[r2SCAN] interstitial H in a-InGaZnO4 cooled at a rate of 270 K ps⁻¹, structure 6, 168 atoms per cell, E_F = E_C, μ = ½E(H2) (remark: a learned potential made the glass; not checked against measurements): formation energy at the most stable site (charge +1) = -1.34 eV, formation energy at the most stable site (charge -1, counting only the hydride at -1) = 0.92 eV
[HSE06 (relaxed in HSE06)] H interstitial in amorphous In-Ga-O (In:Ga = 3:1), structure 1, 180 atoms per cell, E_F = E_C, μ = ½E(H2) (remark: a learned potential made the glass; not checked against measurements; includes a lasting rearrangement of the glass): formation energy at the most stable site (charge -1, as a hydroxyl beside two trapped electrons) = -0.25 eV
[r2SCAN] interstitial H in amorphous In-Ga-Zn-O with an In:Ga:Zn atomic ratio of 4:1:1, structure 6, 174 atoms per cell, E_F = E_C, μ = ½E(H2) (remark: a learned potential made the glass; not checked against measurements): formation energy at the most stable site (charge +1) = -1.76 eV, formation energy at the most stable site (charge -1, counting only the hydride at -1) = 1.03 eV
[DD-PBE0] H interstitial in amorphous In-Ga-O (In:Ga = 1:2), structure 8, 180 atoms per cell, E_F = E_C, μ = ½E(H2) (remark: a learned potential made the glass; not checked against measurements): formation energy at the most stable site (charge +1) = -0.62 eV, formation energy at the most stable site (charge -1, counting only the hydride at -1) = 0.32 eV
[HSE06] V_O in a-In2O3, structure 4, 180 atoms per cell, E_F = E_C, μ = ½E(O2) (remark: a learned potential made the glass; not checked against measurements): formation energy at the most stable site (charge +2) = 1.05 eV
[HISS] interstitial H in amorphous In-Ga-Zn oxide (In:Ga:Zn = 1:3:2), 168-atom sample no. 2, Fermi level at the conduction band minimum, against ½H2 (remark: a learned potential made the glass; not checked against measurements; includes a lasting rearrangement of the glass): formation energy at the most stable site (charge -1, as a hydroxyl beside two trapped electrons) = 0.03 eV
[HSE06 (relaxed in HSE06)] oxygen vacancy (V_O) in amorphous indium gallium oxide with In:Ga = 1:5, structure 6, 180 atoms per cell, E_F = E_C, μ = ½E(O2) (remark: a learned potential made the glass; not checked against measurements): formation energy at the most stable site (charge 0) = 2.32 eV
[r2SCAN] V_O defect in amorphous In-Ga-Zn oxide, In/Ga/Zn = 4/2/3, structure 4, 168 atoms per cell, E_F = E_C, μ = ½E(O2) (remark: a learned potential made the glass; not checked against measurements): formation energy at the most stable site (charge +2) = 1.72 eV, formation energy at the most stable site (charge 0) = 2.72 eV
[HISS] interstitial H in amorphous In-Ga oxide (In:Ga = 2:1), 180-atom sample no. 8, Fermi level at the conduction band minimum, against ½H2 (remark: a learned potential made the glass; not checked against measurements; includes a lasting rearrangement of the glass): formation energy at the most stable site (charge -1, as a hydroxyl beside two trapped electrons) = 0.26 eV